Simulation summary

| formula | case | method | maximum Br-P-O angle [deg] |
|---|---|---|---|
| gaseous POBr3⁺ | doublet, cation of: tribromooxophosphorus | ωB97X-D3(BJ) | 114 |